DFT results

Task: estimate the r²SCAN+rVV10 result for a free-standing (211) slab of antipolar orthorhombic (Pbca) ZrO$_{2}$ with 5 cation layers (Miller indices referred to a 10.1 × 5.3 × 5.1 Å cell, 3 HF adsorbed per 91 Å² surface cell on each side) (remark: not checked against measurements).
Answer: average bond length of surface F bonded to 1 cation 2.02 Å, average Bader charge of surface F bonded to 1 cation -0.76 e, avg. bond length of surface F (CN = 2) 2.20 Å, average net atomic charge (Bader) of surface fluorine with 2 cation neighbors -0.78 e, avg. bond length of surface O (CN = 3) 2.15 Å and average net atomic charge (Bader) of surface oxygen with 3 cation neighbors -1.31 e

Q: What does r²SCAN+rVV10 on r²SCAN geometries give for an excess Cs atom in non-crystalline Si$_{2}$N$_{2}$O (charge: +1, configurational average over supercells) (remark: not checked against measurements; a learned potential made the glass; the guest binds to a flaw of the glass in some cells; the glass settles at the lowest site, which raises the barrier; a lower path may be missing)?
A: The migration barrier over 10 Å from the lowest-energy site is 7.51 eV.

Q: What does DFT (r2SCAN) give for a Ga atom (bonded to 4 O; 3.21 Å from the defect) at an O vacancy holding one H (charge +1; as H on metal; the missing O was bonded to 2 In, 1 Ga and 1 Zn; nearest metals Ga at 1.7 Å, In at 2.2 Å, In at 2.5 Å, Zn at 2.5 Å and Ga at 3.2 Å) in amorphous In-Ga-Zn-O (In:Ga:Zn = 2:1:3) (remark: such values missed their lab check; a learned potential made the glass)?
A: The C_Q (e²qQ/h) of ⁷¹Ga is 16.9 MHz and the electric field gradient asymmetry parameter is 0.84.

Q: What does ωB97M-V//ωB97X-D3(BJ) give for the gas-phase dissociation WOCl4(py)⁻ → WOCl3(py) + Cl⁻ (py: pyridine) (remark: not checked against measurements; far from the other functionals)?
A: The dissociation energy at 0 K is 2.12 eV.